Simulation summary

Compound	Space group	Functional	Total magnetic moment per atom [μB per atom]
Sc2Zr3Sb3	P63/mcm	r2SCAN meta-GGA	0.0